First-principles data

Crystal; Symmetry; System; Functional; Remark; Result
GaAs; No. 216; substitutional B on the Ga site at the As core of the Lomer edge dislocation, Burgers vector 1/2⟨110⟩, line along ⟨110⟩, glide plane (001), core structure: 5/7 ring, one defect per 16.0 Å of line; DFT-r2SCAN; "this method missed its lab check in Si; the crystal between the cell's cores is strongly sheared"; "defect–dislocation binding energy at E_F = E_V + 0.24 eV, positive for attraction 0.97 eV; defect–dislocation binding energy at E_F = E_V + 0.37 eV, positive for attraction 0.97 eV"
GaP; No. 216; substitutional As on the Ga site at the P core of the Lomer edge dislocation, Burgers vector 1/2⟨110⟩, line along ⟨110⟩, glide plane (001), core structure: 5/7 ring, one defect per 15.4 Å of line; DFT-r2SCAN; "this method missed its lab check in Si; may be much too strong, as the cell's other dislocations add to the shear; the crystal between the cell's cores is strongly sheared"; "defect–dislocation binding energy at E_F = E_V + 0.34 eV, positive for attraction 0.53 eV; defect–dislocation binding energy at E_F = E_V + 1.14 eV, positive for attraction 1.25 eV"
Ta; No. 229; Ta-site Ru at an edge dislocation with b ∥ ⟨100⟩, Burgers vector b = ⟨100⟩, ξ = ⟨011⟩, glide on (011), linear defect density of 1 per 9.3 Å; RPBE on PBEsol geometries; the same calculation in r2SCAN missed its lab check; segregation energy to the dislocation, sign chosen so that positive means attraction 0.72 eV
ZnO; No. 186; Na interstitial at the perfect 1/3⟨11-20⟩(0001) screw dislocation, Burgers vector 1/3⟨11-20⟩, line along ⟨11-20⟩, core structure: shuffle set, in the middle of a six-membered ring, one defect per 12.9 Å of line; HSE06 on r2SCAN geometries; the same calculation in r2SCAN missed its lab check in Si; "defect–dislocation binding energy at E_F = E_V + 0.03 eV, positive for attraction 0.31 eV; defect–dislocation binding energy at E_F = E_V + 2.46 eV, positive for attraction 0.31 eV"
SiC; No. 186; Mg dopant on the Si sublattice at the C core of the 90° Shockley partial on the basal plane, 4H polytype, Burgers vector 1/3⟨1-100⟩, line along ⟨11-20⟩, glide plane (0001), core structure: glide set, with the double-period reconstruction, one defect per 12.3 Å of line; HSE06 on r2SCAN geometries; the same calculation in r2SCAN missed its lab check in Si; "binding energy to the dislocation (positive = attractive) for a mid-gap Fermi level, charge state -1 at the core and -2 in the bulk 1.03 eV; dislocation binding energy of the defect with charge 0, positive if attractive 2.02 eV; dislocation binding energy of the defect with charge -1, positive if attractive 1.45 eV; dislocation binding energy of the defect with charge -2, positive if attractive 0.98 eV"
GaSb; F-43m; Ge on Sb's site at the Ga core of the 90° Shockley partial, Burgers vector 1/6⟨112⟩, line along ⟨110⟩, glide plane (111), core structure: glide set, with the double-period reconstruction, one defect per 17.3 Å of line; dielectric-dependent r2SCAN hybrid on r2SCAN geometries; "the same calculation in r2SCAN missed its lab check in Si; only the best place tried, as it's hardly bound or is repelled; includes the potential of a charged line, which depends on the cell; an electronic state is unsure"; dislocation binding energy of the defect with charge -1, positive if attractive -0.19 eV
Au; No. 225; Cr_Au at the 60° 1/2⟨110⟩ dislocation, Burgers vector b = 1/2⟨110⟩, ξ = ⟨110⟩, glide on (111), linear defect density of 1 per 8.7 Å; DFT-PBEsol; "the same calculation in r2SCAN missed its lab check in other metals; only the best place tried, as it's hardly bound or is repelled"; segregation energy to the dislocation, sign chosen so that positive means attraction 0.01 eV
GaN; No. 186; substitutional S on the N site at a perfect basal ⟨a⟩ screw dislocation, Burgers vector 1/3⟨11-20⟩, line along ⟨11-20⟩, core structure: shuffle set, in the middle of a six-membered ring, one defect per 12.7 Å of line; DFT-r2SCAN; this method missed its lab check in Si; dislocation binding energy of the defect with charge +1, positive if attractive 0.93 eV
Ge; No. 227; Ge-site Al impurity at the 90-degree Shockley partial dislocation, Burgers vector 1/6⟨112⟩, line along ⟨110⟩, glide plane (111), core structure: glide set, with the single-period reconstruction, one defect per 16.1 Å of line; DFT-r2SCAN; this method missed its lab check in Si; "defect–dislocation binding energy at E_F = E_V + 0.02 eV, positive for attraction 0.30 eV; defect–dislocation binding energy at E_F = E_V + 0.25 eV, positive for attraction 0.30 eV"